When ilmenite-type LiAsO3 (R-3) (at 300 K) is calculated with r2SCAN, the heat-carrier mean free path (median) is 56 nm, the median phonon group velocity (heat-carrying modes) is 4.5 km s⁻¹ and the median phonon scattering time for heat-carrying modes is 11 ps.
We ran r2SCAN on ZnMg$_{2}$F$_{6}$ (P-3m1, no. 164) (at T = 600 K) and found that its heat-carrier mean free path (median) is 8.9 nm, its median phonon group velocity (heat-carrying modes) is 2.8 km s⁻¹ and its median phonon scattering time for heat-carrying modes is 2.6 ps.
When Cu$_{2}$CaSrF$_{8}$ (I-4, no. 82) (at T = 300 K) is calculated with r2SCAN, the heat-carrier mean free path (median) is 13 nm, the median phonon group velocity (heat-carrying modes) is 2.4 km s⁻¹ and the median phonon scattering time for heat-carrying modes is 4.0 ps.
When hafnium fluoride (HfF$_{4}$) (P4$_{2}$/m, no. 84) (at T = 300 K) is calculated with r2SCAN, the heat-carrier mean free path (median) is 25 nm, the median phonon group velocity (heat-carrying modes) is 3.2 km s⁻¹ and the median phonon scattering time for heat-carrying modes is 6.9 ps.